Computed values

compound & space group & system & method & ionization energy [eV] & measured \\
\hline
tetragonal Hf2N2O & I4/mmm & (101)-oriented surface, thickness t = 7.4 Å & DFT (PBEsol) & 5.1 & - \\
Na3As-type trisodium antimonide & - & (10-11)-oriented surface, thickness t = 8.3 Å & DFT (PBEsol) & 2.8 & Na3Sb (P63/mmc): ionisation energy 3.1 eV (film, effective photoemission threshold of photocathode) \\
rock salt lithium bromide & - & (001)-oriented surface, thickness t = 8.3 Å & DFT (r2SCAN) & 6.9 & - \\
InGa2Al2P5 & R3m & (11-20) surface, 3.9 Å film & vdW-DF2 & 5.8 & - \\
trigonal B2AlAsSb2 & P3m1 & (11-20)-oriented surface, thickness t = 7.6 Å & DFT (r2SCAN) & 5.0 & - \\
cubic scandium mononitride & - & (110)-oriented surface, thickness t = 9.5 Å & RPBE & 2.8 & - \\
As & - & sheet & MS2 & 4.6 & - \\
monoclinic ordered Sc0.5In0.5N & C2/m & (100)-oriented surface, thickness t = 20.4 Å & DFT (PBE) & 4.1 & - \\
tetragonal NaBH4 (sodium tetrahydroborate) & P4_2/nmc & (001)-oriented surface, thickness t = 11.6 Å & DFT (r2SCAN) & 7.1 & - \\
2H-LiNbS2 & - & (11-20)-oriented surface, thickness t = 6.7 Å & HSE06@PBE & 4.1 & - \\
monoclinic TaNbO5 & P2_1/m & (010)-oriented surface, thickness t = 7.7 Å & DFT (PBE) & 6.5 & - \\
SiSn & P-6m2 & (0001) surface, 7.0 Å film, hydrogen-capped & r2SCAN+rVV10 & 4.7 & - \\